We ran DFT (LDA) on the (110) surface plane of magnesium metavanadate (MgV$_{2}$O$_{6}$) (C2/m) (9.6 Å thick layer) and found that its surface formation energy is 0.9 J m⁻².
We ran DFT-PBE on the (111) surface plane of L12 Ni$_{3}$Fe (10.2 Å thick layer) and found that its surface formation energy is 2.0 J m⁻².
We ran DFT-PBEsol on the (010) surface of Ni2GeSi (Pmc21) (5.6 Å film) and found that its surface formation energy is 2.2 J m⁻².
When the (11-20) surface of Sn3C2Ge (P3m1) (7.6 Å film) is calculated with DFT (LDA) (remark: doubtful: it includes the strain energy of another functional's geometry), the surface formation energy is 1.0 J m⁻².
When the (100) surface plane of VTaO$_{4}$ (I-4m2) (7.7 Å thick layer) is calculated with SevenNet-l3i5 (machine-learned potential), the surface formation energy is 0.8 J m⁻².
We ran WC on the (110) surface plane of rock salt cadmium(II) sulfide (Fm-3m) (17.2 Å thick layer) (remark: doubtful: it includes the strain energy of another functional's geometry) and found that its surface formation energy is 0.7 J m⁻².
We ran BLYP on the (0001) surface plane of WRh$_{3}$ (P6$_{3}$/mmc) (8.7 Å thick layer) (remark: doubtful: it includes the strain energy of another functional's geometry) and found that its surface formation energy is 1.7 J m⁻².
We ran DFT-r2SCAN on the (11-20) surface plane of NiAs-type chromium monoantimonide (8.0 Å thick layer) (remark: doubtful: it includes the strain energy of another functional's geometry) and found that its surface formation energy is 1.1 J m⁻².
When the (010) surface plane of Zr$_{4}$CN (Cmmm) (15.3 Å thick layer) is calculated with DFT-PBEsol, the surface formation energy is 2.1 J m⁻².
We ran DFT-PBEsol on the (10-10) surface of hcp Ag (P63/mmc) (12.3 Å film) and found that its surface formation energy is 1.0 J m⁻². In the lab, Ag (Fm-3m) shows a mean surface energy of 1.13 J/m².
When the (100) surface of ZrSiSe (P4/nmm) (7.2 Å film) is calculated with DFT-PBE (remark: doubtful: it includes the strain energy of another functional's geometry), the surface formation energy is 1.5 J m⁻².
We ran PW91 on the (110) surface plane of Heusler FeCo$_{2}$In (Fm-3m) (4.2 Å thick layer) (remark: doubtful: it includes the strain energy of another functional's geometry) and found that its surface formation energy is 1.5 J m⁻².
We ran PET-OMat-S (machine-learned potential) on the (100) surface plane of ordered In$_{0.5}$Ga$_{0.5}$N (Pmn2$_{1}$) (5.1 Å thick layer) and found that its surface formation energy is 1.4 J m⁻².
When the (100) surface of La2Ni2In (P4/mbm) (7.5 Å film) is calculated with DFT-r2SCAN (remark: doubtful: it includes the strain energy of another functional's geometry), the surface formation energy is 1.1 J m⁻².
When the (0001) surface plane of Li$_{3}$Ag (P6$_{3}$/mmc) (11.6 Å thick layer) is calculated with DFT-PBEsol, the surface formation energy is 0.7 J m⁻².
When the (0001) surface of ReFe3 (P63/mmc) (6.0 Å film) is calculated with SevenNet-l3i5 (machine-learned potential), the surface formation energy is 2.7 J m⁻².